First-principles data

We ran HSE06+D3(BJ) on monoclinic C₁₀H₆B₂F₄N₄ (C2/m) (under an applied pressure of 2 GPa) and found that its calculated minimum direct energy gap is 4.965 eV. When rhombohedral CdCN₂ (R3̄m) (under biaxial strain of -0.8% in the (0001) plane) is calculated with HSE06, the calculated bandgap is 3.64 eV. When cubic ordered FeAl₁.₅Ga₀.₅ (Fd3̄m) is calculated with LDA, the mean density of states in a window of roughly ±0.4 eV centred on E_F is 0.678 states/eV per atom. We ran r2SCAN on hexagonal Al₃CuNiPtZr₃ (P6̄) and found that its average volume per atom is 16.7 A^3/atom. When Sr2Pd4As3 (I-4m2) (at 4 GPa) is calculated with SevenNet-l3i5 (machine-learned potential), the average volume per atom is 20.5 A^3/atom. When trigonal Mo₂S₂SeTe (P3m1) (-3% (0001) biaxial strain, out-of-plane dimension fixed) is calculated with r2SCAN+rVV10, the CBM effective mass is 0.50 mₑ. When monoclinic SnAu₂SbBi₂ (Cm) (under an applied pressure of 1 GPa) is calculated with PBEsol, the lattice parameter a is 7.903 Å, the unit-cell parameter b is 4.590 Å, the lattice parameter c is 9.208 Å, the mass density is 10.99 g/cm3, the average nearest-neighbour interatomic distance is 2.840 Å and the d_min(Sn–first shell) is 2.790 Å. We ran HSEsol on rhombohedral NaSr₂O₂I (R3̄m) (in the Sr₂AgO₂I lattice) and found that its calculated minimum direct energy gap is 2.615 eV. When tetragonal VLaS₄ (I4₁/a) is calculated with optPBE-vdW, the average volume per atom is 24.2 A^3/atom. We ran MS-B86bl on tetragonal CuNb₂Ti (P4mm) and found that its average volume per atom is 16.1 A^3/atom. When Ir3Co4Rh (P4mm) is calculated with PBEsol+DMFT, the largest long-lived d-shell local moment in the paramagnetic state is 1.066 Bohr magnetons, the largest instantaneous d-shell magnetic moment is 1.698 Bohr magnetons and the m*/m_band is 2.102. We ran PBEsol on hexagonal Co₅Ca (P6/mmm) (+1.2% shear, axes [112̄0] and [11̄00]) and found that its net magnetization is 1.29 μB per atom.